compound  symmetry  system  theory  result  experiment
MnP2Si  No. 122  -  GGA-PBE  calculated density 3.13 g cm⁻³; ΔE vs. competing phases 202 meV/atom; cohesive energy of the solid 4.05 eV per atom  -
Cs2CuO3  No. 2  -  r²SCAN+rVV10  calculated density 4.52 g cm⁻³; ΔE vs. competing phases 266 meV/atom; cohesive energy of the solid 3.31 eV per atom  -
H6MnNaSr2  No. 225  -  r²SCAN  calculated density 3.80 g cm⁻³; cohesive energy of the solid 2.62 eV per atom  -
BaO3V  No. 221  -  r²SCAN+U  calculated density 6.42 g cm⁻³; ΔE vs. competing phases 90 meV/atom; N(EF) 0.30 per eV per atom  -
FO7Ta3  No. 65  -  r²SCAN  calculated density 8.36 g cm⁻³; ΔE vs. competing phases 62 meV/atom; cohesive energy of the solid 7.16 eV per atom  -
BiCl6Lu  No. 11  -  r²SCAN+rVV10  calculated density 5.17 g cm⁻³; ΔE vs. competing phases 10 meV/atom; cohesive energy of the solid 3.79 eV per atom  -
Cu2F7LiSr  No. 1  -  r²SCAN  calculated density 4.24 g cm⁻³; cohesive energy of the solid 4.26 eV per atom  -
F7Fe2  No. 4  -  r²SCAN+U  calculated density 3.56 g cm⁻³; ΔE vs. competing phases 68 meV/atom  -
ScNi4Sn  F-43m  -  r²SCAN  calculated density 8.28 g cm⁻³; ΔE vs. competing phases -21 meV/atom; cohesive energy of the solid 4.70 eV per atom; N(EF) 0.72 per eV per atom  -
BaLa2S4  No. 63  -  r²SCAN  calculated density 4.37 g cm⁻³; ΔE vs. competing phases 29 meV/atom; cohesive energy of the solid 5.58 eV per atom  BaLa2S4 (Th3P4 type, I-43d): density 5.09 g/cm³ (X-ray density)
Cr3Te4  C2/m  -  GGA-PBE  calculated density 6.39 g cm⁻³; ΔE vs. competing phases 18 meV/atom; cohesive energy of the solid 3.32 eV per atom; N(EF) 0.35 per eV per atom  -
WS2  P63/mmc  -  GGA-PBE  calculated density 6.29 g cm⁻³; ΔE vs. competing phases -833 meV/atom; cohesive energy of the solid 5.67 eV per atom  WS2 (hexagonal, P63/mmc): density 7.5 g/cm³ (298 K)
B6Mg2Y  No. 51  -  r²SCAN  calculated density 3.59 g cm⁻³; cohesive energy of the solid 5.34 eV per atom; N(EF) 0.11 per eV per atom  -
LiPt3O4  Pm-3n  -  r²SCAN  calculated density 11.96 g cm⁻³; cohesive energy of the solid 4.65 eV per atom; N(EF) 0.12 per eV per atom  -
BiInSSe2  No. 62  -  r²SCAN+rVV10  calculated density 6.43 g cm⁻³; cohesive energy of the solid 3.30 eV per atom  -
CaN2Ti  No. 59  no spin  r²SCAN  calculated density 3.60 g cm⁻³; cohesive energy of the solid 5.73 eV per atom  -